{"formula": "rhombohedral Zr3TiTe8", "sg": "R-3m, #166", "case": "free-standing 2D crystal, 1 layer", "xc": "r²SCAN+D3(BJ)", "WF [eV]": 5.00}
{"formula": "orthorhombic SnSi3CGe3", "sg": "Pmm2, #25", "case": "neutral germanium monovacancy (V_Ge) (next to 2 Si and 2 Sn), 32-atom cell", "xc": "r2SCAN", "density of states N(E) averaged over approximately EF ± 0.4 eV [states/eV per atom]": 0.164}
{"formula": "chalcopyrite CuInSe2", "sg": "I-42d, #122", "case": "tantalum at the indium position (Ta_In), 1 in 8", "xc": "r2SCAN", "cell length a [Å]": 5.793, "unit-cell parameter c [Å]": 11.65, "average distance from the impurity site to the 4 nearest atoms [Å]": 2.521, "ΔV/V (per-atom volumes) [%]": -0.530}
{"formula": "orthorhombic CaSnO3", "case": "phosphorus at the oxygen position (P_O) (next to 2 Ca and 2 Sn), 1 in 24", "xc": "r2SCAN", "total spin moment per cell [μ_B]": 1, "highest spin magnetic moment among all atomic sites [μ_B]": 0.493}
{"formula": "orthorhombic Ir2Si", "sg": "Pnma, #62", "xc": "r²SCAN+SOC", "E_form [eV per atom]": -0.46}
{"formula": "monoclinic FeCo2 (110)", "sg": "C2/m, #12", "case": "10.2 Å film", "xc": "r2SCAN", "magnetic moment [Bohr magnetons per atom]": 2.25}
{"formula": "hexagonal Y3NiSn5", "sg": "P-62m, #189", "xc": "PBEsol", "remark": "doubtful: the cell is unstable against strain in DFT", "C11 [GPa]": 41.08, "C12 [GPa]": 121.9, "C13 [GPa]": 44.51, "C33 [GPa]": 121.5, "C44 [GPa]": 20.33}
{"formula": "trigonal Hf2N (10-10)", "sg": "P-3m1, #164", "case": "13.9 Å film", "xc": "r2SCAN", "density of states N(E) averaged over approximately EF ± 0.2 eV [states/eV per atom]": 0.833}
{"formula": "cubic VAl12", "sg": "Im-3, #204", "case": "mercury at the aluminum position (Hg_Al), 1 in 24", "xc": "HSE06", "density of states N(E) averaged over approximately EF ± 0.4 eV [states/eV per atom]": 0.426}
{"formula": "tetragonal TaVPd6", "sg": "P4/mmm, #123", "xc": "WC", "density of states N(E) averaged over approximately EF ± 0.4 eV [states/eV per atom]": 0.747, "highest spin magnetic moment among all atomic sites [μ_B]": 2.019}
{"formula": "tetragonal CuHfP2", "sg": "P4/nmm, #129", "xc": "WC", "density of states N(E) averaged over approximately EF ± 0.2 eV [states/eV per atom]": 0.304, "Voigt–Reuss–Hill shear modulus [GPa]": 70.91, "Young's modulus E in the Hill approximation [GPa]": 184.2, "C11 [GPa]": 244.0, "C12 [GPa]": 112.0, "C13 [GPa]": 109.6}
{"formula": "Pb4SnS5", "sg": "C2/m", "case": "neutral Pb vacancy (site 1 of 2), 30-atom cell, from the pure elements", "xc": "SCAN+rVV10", "remark": "doubtful: it includes the strain energy of another functional's geometry", "ΔEf [eV]": 1.50}
{"formula": "trigonal Hf8Ga2C3N3", "sg": "P-3m1, #164", "case": "neutral carbon self-interstitial (C_i), 48-atom cell", "xc": "vdW-DF3-opt2", "density of states N(E) averaged over approximately EF ± 0.4 eV [states/eV per atom]": 0.289}
{"formula": "monoclinic HfZrSn2S8", "sg": "P2/m, #10", "xc": "rev-vdW-DF2", "E_form [eV per atom]": -1.05}
{"formula": "orthorhombic TaNbRu", "sg": "Fmm2, #42", "xc": "HSE06", "ΘD (elastic) [K]": 338.0}
{"formula": "Hf4AuC2P", "sg": "P-6m2", "case": "(11-20) surface, 5.0 Å film", "xc": "PBEsol", "density of states N(E) averaged over approximately EF ± 0.2 eV [states/eV per atom]": 0.635}
{"formula": "cubic AlVO4", "sg": "F-43m, #216", "case": "ruthenium at the vanadium position (Ru_V), 1 in 4", "xc": "HSE06", "remark": "doubtful", "calculated largest Eg near the Fermi energy [eV]": 2.044}
{"formula": "Mo4C3", "sg": "R3m", "case": "neutral Mo vacancy (site 3 of 4), 28-atom cell, Mo-rich", "xc": "PBEsol", "ΔEf [eV]": 2.79}
{"formula": "HfTi5Nb2N8", "sg": "I4/mmm", "xc": "r2SCAN", "C33 [GPa]": 645.2, "C44 [GPa]": 157.3, "Poisson's ratio (Voigt–Reuss–Hill average)": 0.236}
{"formula": "orthorhombic YAuAgGa", "sg": "Imm2, #44", "xc": "r2SCAN", "volume [Å^3/atom]": 19.5}
{"formula": "orthorhombic Y2SbO2", "sg": "Fmmm, #69", "xc": "MACE-MPA-0 (machine-learned potential)", "volume [Å^3/atom]": 19.9}
{"formula": "rhombohedral TiNb2Ru4Al", "sg": "R-3m, #166", "xc": "HSE06", "density of states N(E) averaged over approximately EF ± 0.4 eV [states/eV per atom]": 0.301}
{"formula": "orthorhombic RuAl6", "sg": "Cmcm, #63", "case": "chromium at the ruthenium position (Cr_Ru), 1 in 4", "xc": "SOGGA11", "density of states N(E) averaged over approximately EF ± 0.4 eV [states/eV per atom]": 0.274}
{"formula": "hexagonal SrCaGe", "sg": "P-62m, #189", "xc": "HSE06", "remark": "doubtful: it includes the strain energy of another functional's geometry", "E_form [eV per atom]": -0.61}
{"formula": "hexagonal Y6PdIn2", "sg": "P-62m, #189", "case": "zirconium at the yttrium position (Zr_Y) (14-fold site), 1 in 18", "xc": "r²SCAN+SOC", "density of states N(E) averaged over approximately EF ± 0.4 eV [states/eV per atom]": 1.270}
{"formula": "tetragonal Mg12AuIn3", "sg": "P4/mmm, #123", "case": "neutral magnesium monovacancy (V_Mg) (site 5 of 5), 32-atom cell", "xc": "r2SCAN", "mean outward relaxation of the nearest neighbours around the defect [Å]": -0.024, "displacement d_max of the most displaced host atom [Å]": 0.096}
{"formula": "monoclinic FrVTe2", "sg": "C2/c, #15", "xc": "PBEsol", "volume [Å^3/atom]": 38.6}
{"formula": "monoclinic Ca2Au3Sn2", "sg": "C2/m, #12", "case": "neutral calcium monovacancy (V_Ca) (next to 6 Au, 2 Ca and 6 Sn), 42-atom cell, from the pure elements", "xc": "r2SCAN", "ΔEf [eV]": 3.12}
{"formula": "V3SnO8", "sg": "P2", "case": "Ta substituting for V (site 2 of 3), 1 in 6", "xc": "MS0", "density of states N(E) averaged over approximately EF ± 0.4 eV [states/eV per atom]": 0.109, "spin polarisation of the electronic states near the Fermi level [%]": 99.88, "total spin moment per cell [μ_B]": 6, "highest spin magnetic moment among all atomic sites [μ_B]": 1.694}
{"formula": "hexagonal LiBa2AgP2 (11-20)", "sg": "P-6m2, #187", "case": "11.1 Å film", "xc": "WC", "electron affinity χ [eV]": 2.73}
{"formula": "hexagonal Y2Ir3Ga", "sg": "P6_3/mmc, #194", "xc": "r²SCAN+SOC", "density of states N(E) averaged over approximately EF ± 0.4 eV [states/eV per atom]": 0.623}
{"formula": "trigonal KIrS2 (11-20)", "sg": "P-3m1, #164", "case": "14.7 Å film", "xc": "optB88-vdW", "remark": "doubtful: it includes the strain energy of another functional's geometry", "γ_surf [J m⁻²]": 1.06}